Calculated properties

Crystal & Space group & System & Method & Remark & Result \\
\hline
spinel GeNi2O4 & - & - & PBEsol+DMFT at 600 K, paramagnetic & - & largest instantaneous local moment along one axis by DMFT 1.91 μB; paramagnet's largest lasting local moment along one axis by DMFT 1.88 μB; gap of the paramagnet by DMFT 4.2 eV \\
VO & Cmcm & - & r²SCAN+DMFT at 600 K, paramagnetic & - & largest instantaneous local moment along one axis by DMFT 2.92 μB; paramagnet's largest lasting local moment along one axis by DMFT 2.80 μB; gap of the paramagnet by DMFT 2.1 eV \\
O6RuSr4 & R-3c & - & PBEsol+DMFT at 600 K, paramagnetic & - & largest instantaneous local moment along one axis by DMFT 2.07 μB; paramagnet's largest lasting local moment along one axis by DMFT 1.71 μB; gap of the paramagnet by DMFT 0.6 eV \\
Mo2O7Si2 & P2_1/c & - & r²SCAN+DMFT at 600 K, paramagnetic & - & largest instantaneous local moment along one axis by DMFT 2.51 μB; gap of the paramagnet by DMFT 0.0 eV \\
Cr2H5Mn3 & P-3m1 & double counting: fixed, bands: r2scan, kelvin: 600 & r²SCAN+DMFT at 600 K with a fixed double counting, paramagnetic & - & largest instantaneous local moment along one axis by DMFT 2.69 μB \\
B5CoHoO10 & P2_1/c & - & PBEsol+DMFT at 600 K, paramagnetic & 4f moments left out; 4f levels left out & largest instantaneous local moment along one axis by DMFT 2.91 μB; paramagnet's largest lasting local moment along one axis by DMFT 2.90 μB; gap of the paramagnet by DMFT 5.5 eV \\
CuMg4O5 & I4/mmm & - & r²SCAN+DMFT at 600 K, paramagnetic & - & largest instantaneous local moment along one axis by DMFT 0.95 μB \\
HfO6V4 & C2 & - & PBEsol+DMFT at 600 K, paramagnetic & - & largest instantaneous local moment along one axis by DMFT 2.94 μB; paramagnet's largest lasting local moment along one axis by DMFT 2.85 μB; gap of the paramagnet by DMFT 2.2 eV \\
O7Si2Ti2 & Fdd2 & - & r²SCAN+DMFT at 600 K, paramagnetic & - & largest instantaneous local moment along one axis by DMFT 1.30 μB; paramagnet's largest lasting local moment along one axis by DMFT 0.98 μB; gap of the paramagnet by DMFT 1.6 eV \\